Calculations on KNaO₆Zr₂ (space group Cm, No. 8) with LDA (remark: doubtful: the cell and its end members may not have kept one structure) yield an energy of mixing from KZrO3 and NaZrO3 in the C2/m structure of 7.194 meV/atom.